Task: estimate the r²SCAN+rVV10 with HSE06 band edges result for a TiTe2(0001) contact to cubic La2O3(110) (remark: this method failed a lab check: a barrier's change between two metals on one substrate).
Answer: Schottky barrier Φ_n 4.01 eV and Schottky barrier Φ_p 0.898 eV

Task: estimate the r²SCAN+rVV10 with HSE06 band edges result for the monoclinic Al2O3(100)/InP(100) heterointerface, coincidence cell 2.
Answer: VBO (film relative to the substrate) -3.11 eV and CBO (film relative to the substrate) 2.15 eV

Task: estimate the r²SCAN+rVV10 result for ZrSiSe(001) with a Pt(100) overlayer.
Answer: work of separation 1.93 J m⁻², shortest interfacial contact distance 2.33 angstrom and contact potential V_c 0.855 eV

Task: estimate the HSE06 result for ZnCN2 [I-42d].
Answer: theoretical minimum direct energy gap 5.30 eV

Task: estimate the r²SCAN with hybrid band edges result for a-Nb0.7Si0.3O2.35 deposited on 4H-SiC (remark: a learned potential made the glass; this method failed a lab check: barrier for electrons).
Answer: conduction band offset (CBO, the insulator relative to the semiconductor) -0.00800 eV

Task: estimate the r²SCAN+rVV10 result for P-3m1 Nd2O2S(0001) on P63/mmc WSe2(0001).
Answer: work of separation 0.358 J m⁻², shortest interfacial contact distance 3.19 angstrom and interface dipole -0.0895 eV

Task: estimate the HSE06+SOC result for the MgS–ZnCdS (37.5% Zn) heterointerface, (001) orientation, at the in-plane lattice constant of GaAs.
Answer: CBO (second layer relative to the first layer) -1.16 eV, VBO (first layer relative to the second layer) -0.948 eV, theoretical band gap E_g of the first layer 4.53 eV and theoretical band gap E_g of the second layer 2.43 eV

Task: estimate the r²SCAN+rVV10 with HSE06 band edges result for the c-BN(100)/BaZrO3(100) heterointerface.
Answer: VBO (film relative to the substrate) 1.57 eV and CBO (film relative to the substrate) 2.68 eV